Calculated properties

We ran r²SCAN+rVV10 on indium-doped AlN, hexagonal BN-like polymorph with planarity enforced, 16.7% cation-site doping (pinned to the wurtzite polymorph's (0001) surface mesh, biaxial in-plane strain of -2%, cation disorder from a single Al40In8N48 SQS) (remark: not checked against measurements) and found that its energy referenced to the wurtzite film is 663.7 meV per formula unit. We ran DFT-r2SCAN on an O atom (bonded to 4 Zn; 2.95 Å from the defect) at an O vacancy holding one H (charge -1; as H on metal; the missing O was bonded to 2 In and 2 Zn; nearest metals In at 1.6 Å, In at 1.9 Å, In at 2.5 Å, Zn at 2.5 Å and Zn at 2.8 Å) in amorphous InGaZnO_x (In/Ga/Zn molar ratio 5/1/6) (remark: such values missed their lab check; a learned potential made the glass; it may ionize in a larger cell; metals trap two of the electrons, and in HSE06 such forms are almost never as stable as charge +1; includes a lasting rearrangement of the glass) and found that its ¹⁷O quadrupole coupling constant (C_Q) is -3.76 MHz and its quadrupolar asymmetry is 0.57.